Simulation summary

r2SCAN+rVV10 run on rock-salt YTe [Fm-3m], (110) surface, ending in half a plane of YTe over YTe finished: surface energy = 0.82 J m-2
r2SCAN meta-GGA run on Au₄Cd₂Sr [I4/mmm], (101) facet, outermost layer a half layer of Sr, subsurface Cd finished: surface energy = 0.86 J m-2
r2SCAN meta-GGA run on K₃LiO₇P₂ [C222₁], (010) facet, outermost layer Li, subsurface a half layer of K and 2 O finished: surface energy = 0.49 J m-2
r2SCAN+U run on Ba₃Cr₂MoO₉ [P6₃/mmc], (101̄2) facet, outermost layer Ba (out of BaO₂), subsurface a half layer of Ba, 2 O (out of BaO₂) and Cr finished: surface energy = 1.24 J m-2
r2SCAN meta-GGA run on Ga₃Pt₂ [P3̄m1], (011̄1) facet, outermost layer Ga, subsurface Pt finished: surface energy = 0.86 J m-2
r2SCAN meta-GGA run on wurtz-stannite CdLi₂S₄Si, (120) facet, outermost layer Li, subsurface S, Cd, a half layer of S and S finished: surface energy = 0.33 J m-2
r2SCAN meta-GGA run on KLaFe(CN)6 [P-31c], (10-10) surface, ending in 2 N over KLaN2 finished: surface energy = 0.51 J m-2
r2SCAN meta-GGA run on BPd₄ [C2/c], (110) facet, outermost layer Pd, subsurface Pd, Pd and B finished: surface energy = 1.61 J m-2
r2SCAN meta-GGA run on GeO₂V [R3̄m], (101̄1) facet, outermost layer a half layer of Ge, subsurface O finished: surface energy = 0.77 J m-2
r2SCAN meta-GGA run on Ca4ZrN4 [P-1], (01-1) surface, ending in Ca over N and Ca finished: surface energy = 1.05 J m-2
r2SCAN meta-GGA run on O₉Sr₃W₂ [C2/c], (110) facet, outermost layer a half layer of O, subsurface O, W, SrO, a half layer of O and SrO finished: surface energy = 0.88 J m-2
r2SCAN+rVV10 run on dysprosium antimonide [Fm3̄m], (100) facet, outermost layer DySb, subsurface DySb finished: surface energy = 0.78 J m-2